Computed values

Eu2OCl3 in #12 | DFT-r2SCAN | mean Eu Bader volume 17.8 Å³ | mean O Bader volume 16.6 Å³ | mean Cl Bader volume 31.1 Å³
Ba3Si3ON5Cl in #9 | DFT-r2SCAN | average volume per atom 16.7 Å³ per atom
C16H6F10N2 in #2 | r2SCAN+rVV10 shifted to the HSE06 gap | refractive index n at 24° from [100] (λ = 589 nm) 1.49 | n (λ = 589 nm, E at 31° to c) 1.79 | refractive index at 589 nm in a direction 37° from the b axis 2.07
Ca3RhPd in Fmmm | DFT-r2SCAN | real dielectric function ε_1(633 nm) -0.35 | optical dielectric constant (imaginary part, 633 nm) 12
CaSnSe3 in #148 | r2SCAN+rVV10 | B/G 2.77 | speed of longitudinal sound waves 4.05 km/s | transverse sound velocity 2.00 km/s | Debye sound velocity v_D 2.25 km/s | characteristic Debye temperature Θ 222 K | minimum lattice thermal conductivity 0.49 W/mK
Co2Pt4CuAu in #99 | DFT-HSE06 | calculated E_gap 0.00 eV
Ba2MnO3F in #129 | DFT-HSE06 | calculated minimum direct band gap 0.80 eV
SrPtSi in P213 | DFT-r2SCAN | density of states at the Fermi energy 0.17 per eV per atom
Hf4CS5 in #12 | DFT-r2SCAN | hafnium 5d density of states at the Fermi energy per eV per hafnium atom 0.54 | carbon 2p density of states at the Fermi energy per eV per carbon atom 0.051 | sulfur 3p density of states at the Fermi energy per eV per sulfur atom 0.13
TiMnCo2 in #123 | DFT-r2SCAN (remark: metallic, and in good metals electrons carry most of the heat) | PBEsol Wiedemann-Franz electronic thermal conductivity κ_el at room temperature 49 W/mK | B/G 1.57 | speed of longitudinal sound waves 6.53 km/s | transverse sound velocity 3.83 km/s | Debye sound velocity v_D 4.25 km/s | characteristic Debye temperature Θ 545 K | minimum lattice thermal conductivity 1.5 W/mK
YNi2Cu10 in #69 | DFT-r2SCAN | yttrium 4d density of states at the Fermi energy per eV per yttrium atom 0.74 | nickel 3d density of states at the Fermi energy per eV per nickel atom 0.82 | copper 3d density of states at the Fermi energy per eV per copper atom 0.13
TiCuZn2 in #123 | DFT-r2SCAN | compression modulus 124 GPa
MgPdTe in #216 | DFT-r2SCAN | C11 106 GPa | C12 71.7 GPa | C44 30.6 GPa
K2CoO2 in #14 | r2SCAN+U | compression modulus 35 GPa
Sc2AuGe in #11 | DFT-r2SCAN | average volume per atom 19.9 Å³ per atom
ZnV3O7 in #62 | r2SCAN+U | CBM effective mass 5.40 m_e